1. tetragonal Ca₂Ag₄Zn₃Ga [P-4m2]: LDA (remark: doubtful) near-Fermi-level density of states (DOS, window half-width ≈ 0.2 eV) 0.413 states/eV per atom
2. NiPd2Fe [P4/mmm]: PBEsol elastic tensor component C13 167.4 GPa, elastic tensor component C33 269.9 GPa, elastic tensor component C44 117.9 GPa, maximum spin magnetic moment on a single atom 3.141 Bohr magnetons, magnetocrystalline anisotropy K per atom (K > 0 for an easy axis) -0.039 meV atom⁻¹, MAE per unit volume (positive for easy-axis anisotropy) -0.478 MJ/m³
3. monoclinic B₅N₂Sb₃ [Cm]: optPBE-vdW near-Fermi-level density of states (DOS, window half-width ≈ 0.2 eV) 0.099 states/eV per atom
4. Sn3As4 [P-43m]: PBEsol+D3 electron band mass 0.25 m_0
5. GaAl4N5 [I-4]: PBEsol (remark: without LO-TO splitting) highest-frequency Γ mode without LO–TO splitting 721 1/cm
6. orthorhombic Ti₂TaIr [Ama2]: WC near-Fermi-level density of states (DOS, window half-width ≈ 0.2 eV) 1.022 states/eV per atom
7. Rh2O3(II)-type diindium trioxide, +1.2% shear strain between [001] and [010]: r2SCAN computed Eg 1.54 eV [experimental value: unstrained In2O3 (Ia-3): band gap 2.8 eV (indirect)]
8. trigonal CuCdZn₂O₄ [P3m1]: r2SCAN ρ 6.020 g/cc, mean nearest-neighbor separation 1.987 Å, unit-cell parameter a 3.266 Å, unit cell dimension c 11.07 Å, average of the 4 shortest interatomic distances from the Cu site 1.984 Å